At the r²SCAN+rVV10 level, amorphous SiO2 with 4.1 F per nm², with adsorbed MoOCl4 (coverage 0.69 × 10¹⁴ cm⁻², molecular state) (remark: one small patch, and a learned potential made the glass; the surface is metastable, as it has a lower form; at best metastable, as a reacted form is lower in r2SCAN+rVV10) shows a min. nonbonded d(Mo···O), Mo in adsorbate, O in surface of 3.41 Å, a largest Mo-Cl bond length change upon adsorption of 0.005 Å and a largest Mo-O bond length change upon adsorption of -0.003 Å.